DFT results

SiGe [Amm2] by r2SCAN meta-GGA -> calculated smallest direct gap 0.816 eV
SnSSe, isolated sheet, uniaxial strain of -0.75% in the sheet plane, transverse to the shortest primitive vector by vdW-DF2 -> calculated smallest direct gap 1.023 eV